DFT results

1. isolated Pd⁰–Pt⁰ atom pair, lowest electronic state found, spin-unrestricted: scalar-relativistic r²SCAN ⟨S^2⟩ at 0.9 Å separation 2.02, ⟨S^2⟩ at 1 Å separation 2.02, ⟨S^2⟩ at 1.1 Å separation 2.02, ⟨S^2⟩ at 1.2 Å separation 6.01, ⟨S^2⟩ at 1.3 Å separation 6.01, ⟨S^2⟩ at 1.4 Å separation 2.09
2. isolated Br⁰–Tc⁰ atom pair, lowest electronic state found, spin-unrestricted: scalar-relativistic r²SCAN ⟨S^2⟩ at 0.3 Å separation 2.02, ⟨S^2⟩ at 0.35 Å separation 0.00, ⟨S^2⟩ at 0.4 Å separation 0.00, ⟨S^2⟩ at 0.45 Å separation 0.00, ⟨S^2⟩ at 0.5 Å separation 2.01, ⟨S^2⟩ at 0.6 Å separation 2.01
3. an isolated pair of neutral P and Sc atoms, lowest electronic state found, spin-unrestricted: scalar-relativistic r²SCAN ⟨S^2⟩ at 0.45 Å separation 2.01, ⟨S^2⟩ at 0.5 Å separation 2.01, ⟨S^2⟩ at 0.6 Å separation 2.01, ⟨S^2⟩ at 0.7 Å separation 2.01, ⟨S^2⟩ at 0.8 Å separation 12.04, ⟨S^2⟩ at 0.9 Å separation 2.03
4. isolated Mn⁰–Rb⁰ atom pair, lowest electronic state found, spin-unrestricted: scalar-relativistic r²SCAN ⟨S^2⟩ at 2 Å separation 6.20, ⟨S^2⟩ at 2.2 Å separation 6.28, ⟨S^2⟩ at 2.4 Å separation 6.37, ⟨S^2⟩ at 2.6 Å separation 6.47, ⟨S^2⟩ at 2.8 Å separation 6.55, ⟨S^2⟩ at 3 Å separation 6.62
5. an isolated pair of neutral Kr and Mo atoms, lowest electronic state found, spin-unrestricted: scalar-relativistic r²SCAN ⟨S^2⟩ at 0.3 Å separation 2.01, ⟨S^2⟩ at 0.35 Å separation 0.00, ⟨S^2⟩ at 0.4 Å separation 0.00, ⟨S^2⟩ at 0.45 Å separation 0.00, ⟨S^2⟩ at 0.5 Å separation 2.01, ⟨S^2⟩ at 0.6 Å separation 2.01
6. isolated Pd⁰–Hf⁰ atom pair, lowest electronic state found, spin-unrestricted: scalar-relativistic r²SCAN ⟨S^2⟩ at 1.4 Å separation 2.01, ⟨S^2⟩ at 1.5 Å separation 2.01, ⟨S^2⟩ at 1.6 Å separation 2.02, ⟨S^2⟩ at 1.8 Å separation 2.02, ⟨S^2⟩ at 2 Å separation 2.02, ⟨S^2⟩ at 2.2 Å separation 2.03
7. isolated Kr⁰–In⁰ atom pair, lowest electronic state found, spin-unrestricted: scalar-relativistic r²SCAN ⟨S^2⟩ at 0.3 Å separation 3.75, ⟨S^2⟩ at 0.35 Å separation 0.77, ⟨S^2⟩ at 0.4 Å separation 0.75, ⟨S^2⟩ at 0.45 Å separation 3.83, ⟨S^2⟩ at 0.5 Å separation 3.75, ⟨S^2⟩ at 0.6 Å separation 3.76
8. an isolated pair of neutral Na and Re atoms, lowest electronic state found, spin-unrestricted: scalar-relativistic r²SCAN ⟨S^2⟩ at 1.2 Å separation 2.02, ⟨S^2⟩ at 1.3 Å separation 2.02, ⟨S^2⟩ at 1.4 Å separation 2.08, ⟨S^2⟩ at 1.5 Å separation 2.10, ⟨S^2⟩ at 1.6 Å separation 2.14, ⟨S^2⟩ at 1.8 Å separation 6.13
9. isolated Co⁰–I⁰ atom pair, lowest electronic state found, spin-unrestricted: scalar-relativistic r²SCAN ⟨S^2⟩ at 2.2 Å separation 2.01
10. isolated Al⁰–V⁰ atom pair, lowest electronic state found, spin-unrestricted: scalar-relativistic r²SCAN ⟨S^2⟩ at 0.15 Å separation 2.01, ⟨S^2⟩ at 0.2 Å separation 2.03, ⟨S^2⟩ at 0.25 Å separation 2.01, ⟨S^2⟩ at 0.3 Å separation 2.01, ⟨S^2⟩ at 0.35 Å separation 2.00, ⟨S^2⟩ at 0.4 Å separation 2.01
11. an isolated pair of neutral Li and Lu atoms, lowest electronic state found, spin-unrestricted: scalar-relativistic r²SCAN ⟨S^2⟩ at 0.4 Å separation 2.02, ⟨S^2⟩ at 0.45 Å separation 2.02, ⟨S^2⟩ at 0.5 Å separation 2.01, ⟨S^2⟩ at 0.6 Å separation 2.01, ⟨S^2⟩ at 0.7 Å separation 2.01, ⟨S^2⟩ at 0.8 Å separation 2.01
12. isolated Ca⁰–I⁰ atom pair, lowest electronic state found, spin-unrestricted: scalar-relativistic r²SCAN ⟨S^2⟩ at 0.25 Å separation 0.79, ⟨S^2⟩ at 0.3 Å separation 3.79, ⟨S^2⟩ at 0.35 Å separation 0.76, ⟨S^2⟩ at 0.4 Å separation 0.76, ⟨S^2⟩ at 0.45 Å separation 0.76, ⟨S^2⟩ at 0.5 Å separation 0.76
13. an isolated pair of neutral Cr and Ru atoms, lowest electronic state found, spin-unrestricted: scalar-relativistic r²SCAN ⟨S^2⟩ at 1.2 Å separation 2.02, ⟨S^2⟩ at 1.3 Å separation 2.06, ⟨S^2⟩ at 1.4 Å separation 2.21, ⟨S^2⟩ at 1.5 Å separation 2.17, ⟨S^2⟩ at 1.6 Å separation 2.17, ⟨S^2⟩ at 1.8 Å separation 2.33
14. an isolated pair of neutral Ca and Sc atoms, lowest electronic state found, spin-unrestricted: scalar-relativistic r²SCAN ⟨S^2⟩ at 1.1 Å separation 3.76, ⟨S^2⟩ at 1.2 Å separation 3.76, ⟨S^2⟩ at 1.3 Å separation 3.76, ⟨S^2⟩ at 1.4 Å separation 3.76, ⟨S^2⟩ at 1.5 Å separation 3.76, ⟨S^2⟩ at 1.6 Å separation 3.76
15. isolated Ag⁰–Sn⁰ atom pair, lowest electronic state found, spin-unrestricted: scalar-relativistic r²SCAN ⟨S^2⟩ at 2.4 Å separation 0.76
16. an isolated pair of neutral Sn and Bi atoms, lowest electronic state found, spin-unrestricted: scalar-relativistic r²SCAN ⟨S^2⟩ at 0.9 Å separation 1.25, ⟨S^2⟩ at 1 Å separation 0.76, ⟨S^2⟩ at 1.1 Å separation 0.75, ⟨S^2⟩ at 1.2 Å separation 0.75, ⟨S^2⟩ at 1.3 Å separation 0.75, ⟨S^2⟩ at 1.4 Å separation 0.75
17. isolated H⁰–P⁰ atom pair, lowest electronic state found, spin-unrestricted: scalar-relativistic r²SCAN ⟨S^2⟩ at 0.6 Å separation 2.01, ⟨S^2⟩ at 0.7 Å separation 2.01, ⟨S^2⟩ at 0.8 Å separation 2.01, ⟨S^2⟩ at 0.9 Å separation 2.01, ⟨S^2⟩ at 1 Å separation 2.01, ⟨S^2⟩ at 1.1 Å separation 2.01
18. isolated Ar⁰–Ag⁰ atom pair, lowest electronic state found, spin-unrestricted: scalar-relativistic r²SCAN ⟨S^2⟩ at 1.2 Å separation 0.75, ⟨S^2⟩ at 1.3 Å separation 0.75, ⟨S^2⟩ at 1.4 Å separation 0.75, ⟨S^2⟩ at 1.5 Å separation 0.75, ⟨S^2⟩ at 1.6 Å separation 0.75, ⟨S^2⟩ at 1.8 Å separation 0.75
19. isolated F⁰–Au⁰ atom pair, lowest electronic state found, spin-unrestricted: scalar-relativistic r²SCAN ⟨S^2⟩ at 1.2 Å separation 0.00, ⟨S^2⟩ at 1.3 Å separation 0.00, ⟨S^2⟩ at 1.4 Å separation 0.00, ⟨S^2⟩ at 1.5 Å separation 0.00, ⟨S^2⟩ at 1.6 Å separation 0.00, ⟨S^2⟩ at 1.8 Å separation 0.00
20. isolated S⁰–As⁰ atom pair, lowest electronic state found, spin-unrestricted: scalar-relativistic r²SCAN ⟨S^2⟩ at 0.2 Å separation 0.75, ⟨S^2⟩ at 0.25 Å separation 0.75, ⟨S^2⟩ at 0.3 Å separation 0.75, ⟨S^2⟩ at 0.35 Å separation 0.87, ⟨S^2⟩ at 0.4 Å separation 3.76, ⟨S^2⟩ at 0.45 Å separation 3.76
21. isolated In⁰–Tl⁰ atom pair, lowest electronic state found, spin-unrestricted: scalar-relativistic r²SCAN ⟨S^2⟩ at 1.5 Å separation 2.01, ⟨S^2⟩ at 1.6 Å separation 2.01, ⟨S^2⟩ at 1.8 Å separation 2.01, ⟨S^2⟩ at 2 Å separation 2.01, ⟨S^2⟩ at 2.2 Å separation 2.01, ⟨S^2⟩ at 2.4 Å separation 2.01
22. isolated Li⁰–Pb⁰ atom pair, lowest electronic state found, spin-unrestricted: scalar-relativistic r²SCAN ⟨S^2⟩ at 0.4 Å separation 0.76, ⟨S^2⟩ at 0.45 Å separation 0.76, ⟨S^2⟩ at 0.5 Å separation 0.76, ⟨S^2⟩ at 0.6 Å separation 0.76, ⟨S^2⟩ at 0.7 Å separation 0.76, ⟨S^2⟩ at 0.8 Å separation 0.75
23. isolated Ne⁰–Hf⁰ atom pair, lowest electronic state found, spin-unrestricted: scalar-relativistic r²SCAN ⟨S^2⟩ at 0.25 Å separation 0.00, ⟨S^2⟩ at 0.3 Å separation 0.00, ⟨S^2⟩ at 0.35 Å separation 0.00, ⟨S^2⟩ at 0.4 Å separation 0.00, ⟨S^2⟩ at 0.45 Å separation 0.00, ⟨S^2⟩ at 0.5 Å separation 0.00
24. isolated Sr⁰–Ru⁰ atom pair, lowest electronic state found, spin-unrestricted: scalar-relativistic r²SCAN ⟨S^2⟩ at 1.4 Å separation 0.00, ⟨S^2⟩ at 1.5 Å separation 0.00, ⟨S^2⟩ at 1.6 Å separation 0.00, ⟨S^2⟩ at 1.8 Å separation 0.00, ⟨S^2⟩ at 2 Å separation 2.02, ⟨S^2⟩ at 2.2 Å separation 2.05